[the RPA on formation and cohesion (on PBEsol's orbitals)] sodium cuprate(III) [C2/m]: RPA formation energy = -1.10 eV/atom, RPA cohesive energy = 3.36 eV/atom
[r2SCAN meta-GGA] MnInGaS₄ [P3m1]: energy gain of the lowest magnetic state found (collinear or noncollinear) over the trial's own order = 13.1 meV per magnetic atom, frozen-geometry noncollinear (NCL) energy gain = 12.6 meV per magnetic atom, spin-spin angle θij of the nearest noncollinear pair = 120 degrees, noncollinear stabilization energy relative to the most stable collinear configuration = 13.1 meV per magnetic atom, energy lowering from the most stable planar or collinear to a non-coplanar spin structure = 0.0 meV per magnetic atom, energy of the FM state above the lowest magnetic order (collinear or noncollinear) = 128 meV per magnetic atom